Within r2SCAN, La2Ni2Al3 in C2/m, monoclinic is found to have a plasma frequency of 3.57 eV, an rms band velocity at the Fermi level of 3.72 ×10⁵ m/s, a ρ0 × λ of 15.4 ×10⁻¹⁶ Ω m², a lowest free-carrier plasma energy of 2.92 eV, a Drude plasma energy (maximum over directions) of 4.04 eV and a ρλ product along the best axis of 13.3 ×10⁻¹⁶ Ω m². La3YBi4 in Cmmm, orthorhombic was studied in r²SCAN+rVV10, where its lanthanum 5d density of states at the Fermi energy per eV per lanthanum atom equals 0.099, its lanthanum 4f density of states at the Fermi energy per eV per lanthanum atom equals 0.025, its yttrium 4d density of states at the Fermi energy per eV per yttrium atom equals 0.085, its bismuth 6s density of states at the Fermi energy per eV per bismuth atom equals 0.00 and its bismuth 6p density of states at the Fermi energy per eV per bismuth atom equals 0.069. Cu2InGa3 in P-4m2 was studied in r2SCAN, where its real dielectric function ε1(633 nm) equals -5.0 and its imaginary part of the dielectric function at 633 nm equals 34. Within r2SCAN, La2RhCu3Ge4 in P-4m2, tetragonal is found to have a reflectivity for light of wavelength 450 nm of 49 %, a reflectivity for light of wavelength 550 nm of 52 %, a reflectivity for light of wavelength 633 nm of 52 % and a reflectivity for light of wavelength 650 nm of 52 %.